First-principles data

- amorphous InGaZnO4 with a low mass density of 4.75 g cm⁻³, In atom (bonded to 5 O; 3.96 Å from the defect) at an O vacancy holding one H (charge +1; as H on metal; the missing O was bonded to 1 In, 1 Ga and 1 Zn; nearest metals Zn at 1.8 Å, Ga at 2.2 Å, In at 2.2 Å, Ga at 3.2 Å and Zn at 3.7 Å): DFT-r2SCAN (remark: such values missed their lab check, which had only other elements; a learned potential made the glass) ¹¹⁵In quadrupole coupling C_Q (eQV_zz/h) 361 MHz, EFG tensor asymmetry 0.38